{"compound": "theta-aluminum oxide", "system": "vacancy on the O sublattice (VO), 3-fold Al-coordinated O site, mean distance 1.83 Å, total magnetic moment 1 μB for q = +1 and 0 μB for q = 0, metastable configuration for q = 0", "method": "r2SCAN", "remark": "one charge is never the lowest (negative U); such energies were too low in their lab check", "vertical transition energy for radiative electron capture, initial charge state +1 [eV]": 1.52, "vertical optical transition energy for electron ionization at q = 0 [eV]": 4.60, "vertical optical emission energy, defect to valence band, charge 0 before capture [eV]": 0.97, "vertical absorption energy for exciting a valence band electron to the defect at charge +1 [eV]": 4.05}
{"compound": "monoclinic ZrO2", "space_group": "P21/c", "system": "Ti on Zr's site, net spin 1 μB at charge +1 and 0 μB at charge 0", "method": "HSE06", "remark": "the same atoms are lower as another defect; such energies were too low in their lab check", "vertical transition energy for radiative electron capture, initial charge state +1 [eV]": 3.54}
{"compound": "zincblende gallium phosphide", "system": "vanadium on the Ga site, net magnetization 2 μB (q = 0), 3 μB (q = -1)", "method": "HISS", "remark": "such values missed their lab check", "vertical transition energy for radiative electron capture, initial charge state 0 [eV]": 0.70, "vertical optical transition energy for electron ionization at q = -1 [eV]": 1.12, "vertical optical emission energy, defect to valence band, charge -1 before capture [eV]": 1.42, "vertical absorption energy for exciting a valence band electron to the defect at charge 0 [eV]": 1.84}
{"compound": "beta-Ga2O3", "space_group": "C2/m", "system": "Sn on Ga's site next to a vacancy of O, on the Ga site with 6 O neighbours at a mean 2.00 Å and the O site with 4 Ga neighbours at a mean 2.01 Å, net spin 1 μB at charge +2 and 0 μB at charge +1, in a metastable form at charge +2 and +1", "method": "HISS", "remark": "one charge is never the lowest (negative U); the pair isn't bound at some charges; the host also self-traps holes; such values missed their lab check", "vertical optical emission energy, defect to valence band, charge +1 before capture [eV]": 1.74, "vertical absorption energy for exciting a valence band electron to the defect at charge +2 [eV]": 4.54}
{"compound": "monoclinic hafnia", "system": "Y–H complex (Y_{Hf}–H_{i}), net magnetization 0 μB (q = 0), 1 μB (q = -1)", "method": "HSE06", "remark": "one charge is never the lowest (negative U); the host also self-traps holes; such energies were too low in their lab check", "vertical optical emission energy, defect to valence band, charge -1 before capture [eV]": 4.58}
{"compound": "sphalerite (zinc sulphide)", "system": "Ti on the Zn site (TiZn), net magnetization 1 μB (q = +1), 2 μB (q = 0)", "method": "r2SCAN", "remark": "such energies were too low in their lab check", "vertical transition energy for radiative electron capture, initial charge state +1 [eV]": 0.87, "vertical optical transition energy for electron ionization at q = 0 [eV]": 1.53, "vertical optical emission energy, defect to valence band, charge 0 before capture [eV]": 1.18, "vertical absorption energy for exciting a valence band electron to the defect at charge +1 [eV]": 1.84}
{"compound": "quartz (silica)", "space_group": "P3_221", "system": "C–Li complex (C_{O}–Li_{i}), total spin moment of 1 μB in the +2 charge state and 2 μB in the +1 charge state, with a metastable structure in the +2 charge state", "method": "r2SCAN", "remark": "one charge is never the lowest (negative U); it has rearranged away from the named sites; the pair isn't bound at some charges; such energies were too low in their lab check", "vertical transition energy for radiative electron capture, initial charge state +2 [eV]": 5.63, "vertical absorption energy for exciting a valence band electron to the defect at charge +2 [eV]": 0.98}
{"compound": "3C-silicon carbide", "system": "Fe on the Si site (FeSi), net magnetization 4 μB (q = 0), 5 μB (q = -1)", "method": "HISS", "remark": "such values missed their lab check", "vertical transition energy for radiative electron capture, initial charge state 0 [eV]": 1.33, "vertical optical transition energy for electron ionization at q = -1 [eV]": 1.97, "vertical optical emission energy, defect to valence band, charge -1 before capture [eV]": 0.79, "vertical absorption energy for exciting a valence band electron to the defect at charge 0 [eV]": 1.42}